SrCu5Zn7 (space group Imm2)
functional: DFT-r2SCAN
remark: metallic, and in good metals electrons carry most of the heat
bulk over shear modulus: 5.02
longitudinal sound speed: 3.96 km/s
transverse sound speed: 1.57 km/s
mean sound speed: 1.78 km/s
Debye temperature: 217 K
minimum lattice thermal conductivity: 0.66 W/(m K)

Ba7La (space group Fm-3m)
functional: DFT-r2SCAN
remark: metallic, and in good metals electrons carry most of the heat
bulk over shear modulus: 2.29
longitudinal sound speed: 2.01 km/s
transverse sound speed: 1.06 km/s
mean sound speed: 1.18 km/s
Debye temperature: 89 K
minimum lattice thermal conductivity: 0.15 W/(m K)

VRh3Ga2 (space group P4/mmm)
functional: DFT-r2SCAN
remark: metallic, and in good metals electrons carry most of the heat
bulk over shear modulus: 2.23
longitudinal sound speed: 5.83 km/s
transverse sound speed: 3.09 km/s
mean sound speed: 3.45 km/s
Debye temperature: 430 K
minimum lattice thermal conductivity: 1.2 W/(m K)

Y2Mg3Zn3 (space group R3m)
functional: DFT-r2SCAN
remark: metallic, and in good metals electrons carry most of the heat
bulk over shear modulus: 1.56
longitudinal sound speed: 4.88 km/s
transverse sound speed: 2.87 km/s
mean sound speed: 3.18 km/s
Debye temperature: 345 K
minimum lattice thermal conductivity: 0.78 W/(m K)

Au2Se (space group Pn-3m)
functional: r²SCAN+rVV10
bulk over shear modulus: 73.5
longitudinal sound speed: 2.72 km/s
transverse sound speed: 0.31 km/s
mean sound speed: 0.36 km/s
Debye temperature: 35 K
minimum lattice thermal conductivity: 0.20 W/(m K)

Ca2FeIrO6 (space group P21/c)
functional: r²SCAN+U
bulk over shear modulus: 2.20
longitudinal sound speed: 6.75 km/s
transverse sound speed: 3.59 km/s
mean sound speed: 4.01 km/s
Debye temperature: 531 K
minimum lattice thermal conductivity: 1.5 W/(m K)

La5Au4Ga (space group P4/mmm)
functional: DFT-r2SCAN
remark: metallic, and in good metals electrons carry most of the heat
bulk over shear modulus: 3.26
longitudinal sound speed: 3.16 km/s
transverse sound speed: 1.47 km/s
mean sound speed: 1.66 km/s
Debye temperature: 165 K
minimum lattice thermal conductivity: 0.38 W/(m K)

Er2Mg (space group I4/mmm)
functional: DFT-r2SCAN
remark: metallic, and in good metals electrons carry most of the heat
bulk over shear modulus: 1.75
longitudinal sound speed: 3.34 km/s
transverse sound speed: 1.90 km/s
mean sound speed: 2.11 km/s
Debye temperature: 206 K
minimum lattice thermal conductivity: 0.43 W/(m K)

BaRh6Ge4 (space group P-6m2)
functional: DFT-r2SCAN
remark: metallic, and in good metals electrons carry most of the heat
bulk over shear modulus: 2.28
longitudinal sound speed: 5.24 km/s
transverse sound speed: 2.76 km/s
mean sound speed: 3.08 km/s
Debye temperature: 363 K
minimum lattice thermal conductivity: 0.94 W/(m K)

Sr2Rh2Ga3 (space group C2/m)
functional: DFT-r2SCAN
remark: metallic, and in good metals electrons carry most of the heat
bulk over shear modulus: 2.12
longitudinal sound speed: 4.27 km/s
transverse sound speed: 2.30 km/s
mean sound speed: 2.57 km/s
Debye temperature: 276 K
minimum lattice thermal conductivity: 0.64 W/(m K)

CaNi2Zn5 (space group Immm)
functional: DFT-r2SCAN
remark: metallic, and in good metals electrons carry most of the heat
bulk over shear modulus: 2.46
longitudinal sound speed: 4.11 km/s
transverse sound speed: 2.11 km/s
mean sound speed: 2.36 km/s
Debye temperature: 279 K
minimum lattice thermal conductivity: 0.73 W/(m K)

IrSbS (space group P21/c)
functional: DFT-r2SCAN
bulk over shear modulus: 1.68
longitudinal sound speed: 5.17 km/s
transverse sound speed: 2.98 km/s
mean sound speed: 3.31 km/s
Debye temperature: 367 K
minimum lattice thermal conductivity: 0.86 W/(m K)

Ca2AgIn8 (space group P4/mmm)
functional: DFT-r2SCAN
remark: metallic, and in good metals electrons carry most of the heat
bulk over shear modulus: 2.31
longitudinal sound speed: 3.30 km/s
transverse sound speed: 1.73 km/s
mean sound speed: 1.93 km/s
Debye temperature: 196 K
minimum lattice thermal conductivity: 0.44 W/(m K)

C16H13ClOS (space group Cc)
functional: r²SCAN+rVV10
bulk over shear modulus: 2.66
longitudinal sound speed: 3.52 km/s
transverse sound speed: 1.76 km/s
mean sound speed: 1.98 km/s
Debye temperature: 272 K
minimum lattice thermal conductivity: 0.83 W/(m K)

C10H8CuN2O6V2 (space group P-1)
functional: r²SCAN+rVV10
bulk over shear modulus: 2.09
longitudinal sound speed: 4.32 km/s
transverse sound speed: 2.33 km/s
mean sound speed: 2.60 km/s
Debye temperature: 356 K
minimum lattice thermal conductivity: 1.1 W/(m K)

YFeAl (space group Imma)
functional: DFT-r2SCAN
remark: metallic, and in good metals electrons carry most of the heat
bulk over shear modulus: 1.50
longitudinal sound speed: 5.50 km/s
transverse sound speed: 3.27 km/s
mean sound speed: 3.62 km/s
Debye temperature: 407 K
minimum lattice thermal conductivity: 0.95 W/(m K)

Ag4AlSn (space group P4/mmm)
functional: DFT-r2SCAN
remark: metallic, and in good metals electrons carry most of the heat
bulk over shear modulus: 5.57
longitudinal sound speed: 3.55 km/s
transverse sound speed: 1.35 km/s
mean sound speed: 1.53 km/s
Debye temperature: 173 K
minimum lattice thermal conductivity: 0.50 W/(m K)

Ni3Si4 (space group C2/m)
functional: DFT-r2SCAN
remark: metallic, and in good metals electrons carry most of the heat
bulk over shear modulus: 2.11
longitudinal sound speed: 7.18 km/s
transverse sound speed: 3.87 km/s
mean sound speed: 4.32 km/s
Debye temperature: 555 K
minimum lattice thermal conductivity: 1.5 W/(m K)

Sc4C2F3 (space group P-3m1)
functional: r²SCAN+rVV10
remark: metallic, and in good metals electrons carry most of the heat
bulk over shear modulus: 1.66
longitudinal sound speed: 6.02 km/s
transverse sound speed: 3.48 km/s
mean sound speed: 3.87 km/s
Debye temperature: 491 K
minimum lattice thermal conductivity: 1.3 W/(m K)

CaIn15Sn4 (space group P4/mmm)
functional: DFT-r2SCAN
remark: metallic, and in good metals electrons carry most of the heat
bulk over shear modulus: 10.7
longitudinal sound speed: 2.55 km/s
transverse sound speed: 0.73 km/s
mean sound speed: 0.84 km/s
Debye temperature: 83 K
minimum lattice thermal conductivity: 0.25 W/(m K)

Ta3Nb2Al (space group Cmmm)
functional: DFT-r2SCAN
remark: metallic, and in good metals electrons carry most of the heat
bulk over shear modulus: 2.89
longitudinal sound speed: 4.72 km/s
transverse sound speed: 2.30 km/s
mean sound speed: 2.58 km/s
Debye temperature: 295 K
minimum lattice thermal conductivity: 0.77 W/(m K)

CoPtSn4 (space group R-3m)
functional: DFT-r2SCAN
remark: metallic, and in good metals electrons carry most of the heat
bulk over shear modulus: 2.76
longitudinal sound speed: 4.05 km/s
transverse sound speed: 2.00 km/s
mean sound speed: 2.25 km/s
Debye temperature: 243 K
minimum lattice thermal conductivity: 0.59 W/(m K)

Ba3ZnTiWO9 (space group P63mc)
functional: DFT-r2SCAN
bulk over shear modulus: 2.38
longitudinal sound speed: 5.30 km/s
transverse sound speed: 2.75 km/s
mean sound speed: 3.08 km/s
Debye temperature: 382 K
minimum lattice thermal conductivity: 1.0 W/(m K)

Rh7B3 (space group P63mc)
functional: DFT-r2SCAN
remark: metallic, and in good metals electrons carry most of the heat
bulk over shear modulus: 3.76
longitudinal sound speed: 5.69 km/s
transverse sound speed: 2.52 km/s
mean sound speed: 2.85 km/s
Debye temperature: 375 K
minimum lattice thermal conductivity: 1.2 W/(m K)

CsRb3Ag2Sb2 (space group Pm)
functional: r²SCAN+rVV10
bulk over shear modulus: 2.50
longitudinal sound speed: 2.46 km/s
transverse sound speed: 1.25 km/s
mean sound speed: 1.41 km/s
Debye temperature: 125 K
minimum lattice thermal conductivity: 0.24 W/(m K)

Ag2F5 (space group C2/m)
functional: DFT-r2SCAN
bulk over shear modulus: 2.62
longitudinal sound speed: 3.01 km/s
transverse sound speed: 1.51 km/s
mean sound speed: 1.70 km/s
Debye temperature: 209 K
minimum lattice thermal conductivity: 0.57 W/(m K)

V4SiSb2 (space group I4/mcm)
functional: DFT-r2SCAN
remark: metallic, and in good metals electrons carry most of the heat
bulk over shear modulus: 1.14
longitudinal sound speed: 5.38 km/s
transverse sound speed: 3.42 km/s
mean sound speed: 3.76 km/s
Debye temperature: 436 K
minimum lattice thermal conductivity: 1.0 W/(m K)

RuIr3O8 (space group Immm)
functional: DFT-r2SCAN
remark: metallic, and in good metals electrons carry most of the heat
bulk over shear modulus: 2.69
longitudinal sound speed: 6.41 km/s
transverse sound speed: 3.19 km/s
mean sound speed: 3.58 km/s
Debye temperature: 486 K
minimum lattice thermal conductivity: 1.5 W/(m K)

BaNpO4(OH)·H2O (space group P-1)
functional: DFT-r2SCAN
bulk over shear modulus: 2.27
longitudinal sound speed: 3.76 km/s
transverse sound speed: 1.98 km/s
mean sound speed: 2.21 km/s
Debye temperature: 279 K
minimum lattice thermal conductivity: 0.77 W/(m K)

Cs2TlFeF6 (space group Fm-3m)
functional: r²SCAN+U
bulk over shear modulus: 2.61
longitudinal sound speed: 3.36 km/s
transverse sound speed: 1.69 km/s
mean sound speed: 1.90 km/s
Debye temperature: 209 K
minimum lattice thermal conductivity: 0.52 W/(m K)

Ti2PdC (space group P63/mmc)
functional: DFT-r2SCAN
remark: metallic, and in good metals electrons carry most of the heat
bulk over shear modulus: 2.94
longitudinal sound speed: 6.24 km/s
transverse sound speed: 3.02 km/s
mean sound speed: 3.40 km/s
Debye temperature: 429 K
minimum lattice thermal conductivity: 1.2 W/(m K)

δ-Cd(IO3)2
functional: r²SCAN+rVV10
bulk over shear modulus: 2.06
longitudinal sound speed: 3.67 km/s
transverse sound speed: 1.99 km/s
mean sound speed: 2.22 km/s
Debye temperature: 265 K
minimum lattice thermal conductivity: 0.69 W/(m K)